DFT results

1. PdFeCa2H6 [Fm-3m, cubic], temperature: 600, doping: 21: r2SCAN with spin-orbit coupling electron conductivity effective mass at n = 10²¹ cm⁻³ and 600 K 0.99 mₑ, peak thermoelectric power factor (PF) for electrons at 600 K with a constant relaxation time of 10 fs 37.8 μW/(cm K²), n-type PF_max (best axis, 600 K, τ = 10 fs) 37.8 μW/(cm K²), conductivity effective mass m*c at 600 K for a hole concentration of 10²¹ cm⁻³ 0.77 mₑ, maximum p-type power factor at 600 K (τ = 10 fs) 125.4 μW/(cm K²), peak thermoelectric power factor (PF) for holes along the most favourable axis at 600 K with a constant relaxation time of 10 fs 125.4 μW/(cm K²)